First-principles data

1. NaBiSTe in Pmm2: DFT-PBE N(E) within ~0.4 eV of EF 0.203 states/eV per atom
2. Au3In4Sn2 in P-3m1, +2.25% [0001] uniaxial strain: DFT-PBEsol N(E) within ~0.2 eV of EF 0.367 states/eV per atom, strain energy per atom 2.436 meV/atom, σ_uniaxial (tensile > 0) 1.429 GPa
3. hcp Al in P63/mmc: DFT-PBEsol mass density 2.748 g/cc, mean NN distance 2.839 Å, unit cell dimension a 2.839 Å, cell parameter along the c axis 4.671 Å, mean bond length between the Al site and its 12 nearest neighbours 2.846 Å; vs experiment: Al (phase not stated): density = 2.7 g/cm³ (293 K, cubic)
4. GeSiO4 in Cmmm, +3% uniaxial strain along [010], other dimensions held: DFT (LDA) (remark: doubtful: it includes the strain energy of another functional's geometry) strain energy per atom 22.19 meV/atom